First-principles data

DD-r2SCAN predicts that a F–vacancy defect pair (FC–VC) in 4H-SiC (on two quasi-cubic C lattice sites, total spin moment 0 μB in the +1 charge state and 1 μB in the 0 charge state, a metastable rather than ground state in the +1 charge state) (remark: such values missed their lab check) has a relaxation energy (charge +1, from the geometry of charge 0) of 0.69 eV and a relaxation energy (charge 0, from the geometry of charge +1) of 0.64 eV.